When the AuSb (112̄0) surface in R3̄m (d_slab = 6.1 Å) is calculated with rev-vdW-DF2, the electronic DOS in a window of about ±0.2 eV centered on the Fermi energy is 0.607 states/eV per atom.
We ran r²SCAN+D4 on Au substituting for Mg in SrMg2H6 in P-31m (1 in 6) (remark: doubtful: it includes the strain energy of another functional's geometry) and found that its substitutional energy is 2.55 eV.
When In₃Al₂P₄As in Imm2 is calculated with PET-OMat-S (machine-learned potential), the volume is 24.6 A^3/atom.
We ran GGA-PBEsol on the cobalt digermanide (101) surface in I4/mcm (d_slab = 3.8 Å) and found that its electronic DOS in a window of about ±0.2 eV centered on the Fermi energy is 0.841 states/eV per atom.
Experimentally, Ca3V2O8 (R3c) has a formation enthalpy of -3782.5 kJ/mol (298 K). We ran DFT-LDA on calcium orthovanadate in C2/m (remark: doubtful: it includes the strain energy of another functional's geometry) and found that its formation enthalpy is -3.14 eV atom⁻¹.
We ran GGA-PBEsol on the CeSn (101̄0) surface in P6₃/mmc (d_slab = 15.1 Å) and found that its E_surf is 0.60 J/m^2.
When a neutral O vacancy (site 6 of 8) in HfNbTi₂O₈ in Pmm2 (24-atom supercell, elemental reference states) is calculated with r²SCAN, the formation energy is 6.09 eV.
When Ag-site Br in silver tricyanomethanide in Ima2 (on 1 of 4 sublattice sites) is calculated with HISS, the calculated largest gap near EF is 3.643 eV and the calculated occupied-unoccupied gap is 3.643 eV.
When YbCo₂Si₂ in Fmmm is calculated with AM05, the electronic DOS in a window of about ±0.4 eV centered on the Fermi energy is 0.478 states/eV per atom.
When NbPtAg3Pd in Pm is calculated with r²SCAN, the volumetric mass density is 12.07 g cm⁻³, the ⟨dNN⟩ is 2.748 Å, the average distance from Pd to its 12 nearest neighbors is 2.852 Å and the average distance from Ag to its 12 nearest neighbors is 2.875 Å.
When Zr-site Sn (site 1 of 2) in Zr₂NbMo₃N₆ in P312 (on 1 of 6 sublattice sites) is calculated with GGA-PBEsol, the electronic DOS in a window of about ±0.4 eV centered on the Fermi energy is 0.399 states/eV per atom.
We ran GGA-PBEsol on K₂HOCl in P2₁/m and found that its frequency of the lowest Γ-point optical mode (negative values denote imaginary frequencies) is 57.29 1/cm.
When the (110) surface of Ti4WRu3 in P4/mmm (4.3 Å film) is calculated with HSE, the calculated band gap is 0.00 eV.
We ran r²SCAN on S-site N (next to 1 Mg and 3 Zn) in MgZn₂S₃ in Pmn2₁ (on 1 of 12 sublattice sites) and found that its calculated largest gap near EF is 2.779 eV and its calculated occupied-unoccupied gap is 0.000 eV.
We ran GGA-PBEsol on the (010) surface of TiMo3 in Cmmm (4.5 Å film) and found that its workfunction is 4.64 eV.
We ran r²SCAN+D3(BJ) on a two-dimensional crystal of ordered HfS₁.₇₅Se₀.₂₅ in Cm (thickness 1 layer) and found that its electron affinity (EA) is 5.06 eV.
When the Co₂GaGe₂ (0001) surface in P3̄m1 (d_slab = 18.9 Å) is calculated with WC (remark: doubtful: it includes the strain energy of another functional's geometry), the E_surf is 1.24 J/m^2.
We ran r²SCAN on Ti substituting for Nb in HfTaNb in P3m1 (1 in 9) and found that its lattice constant a is 4.736 Å, its lattice parameter c is 2.976 Å, its doped-site bond distance d_avg, averaged over the 14 nearest neighbours is 3.157 Å and its volume change per atom is 0.090 %.
When Mg3Ag2Ga9 in C2/m is calculated with r²SCAN, the lattice constant a is 12.86 Å, the b-axis length is 9.685 Å and the lattice parameter c is 4.284 Å.
We ran MS1 on the VRh₈ (110) surface in I4/mmm (d_slab = 11.3 Å) (remark: doubtful: it includes the strain energy of another functional's geometry) and found that its E_surf is 2.57 J/m^2.
We ran r²SCAN on a neutral Hf vacancy (next to 3 Co) in Hf₂CoNi₂Si₄ in P3m1 (36-atom supercell, elemental reference states) and found that its formation energy is 3.13 eV.
We ran r²SCAN on AgCuPS4 in I-4 and found that its electronic DOS in a window of about ±0.4 eV centered on the Fermi energy is 0.554 states/eV per atom.
When C-site Sn (next to 1 Si and 3 W) in WSi₂C₃ in P3m1 (8.33% Sn doping) is calculated with HSE (remark: doubtful: the cells may differ in a second way, such as a distortion that only some of them made, so their differences needn't come from the stated change), the electronic DOS in a window of about ±0.4 eV centered on the Fermi energy is 0.095 states/eV per atom.
We ran rSCAN on a two-dimensional crystal of SnZnSSe in R3m (thickness 1 layer) and found that its directionally averaged hole effective mass (harmonic mean) is 2.055 mₑ.